Computed values

With r2SCAN+rVV10, we obtain for the cesium tantalum sulfide Cs3TaS4 (Pnma) a shear modulus μ of 7 GPa and an elastic modulus (E) of 18 GPa.